Computed values

| Compound | Symmetry | System | Method | Remark | Conduction band minimum below the vacuum level [eV] |
|---|---|---|---|---|---|
| Pb4S2TeSe | - | sheet | HSE06@PBE | doubtful | 2.85 |
| orthorhombic TlK2PO4 | #44 | (100) facet, 11.3 Å film | r2SCAN+D4 | - | 0.96 |
| monoclinic AgNaF2 | #12 | (100) facet, 10.9 Å film | DFT (r2SCAN) | - | 3.65 |
| rhombohedral SnZrHfS6 | #146 | two-dimensional (2D) nanosheet, 3 layers | r2SCAN+D3(BJ)+SOC | - | 5.87 |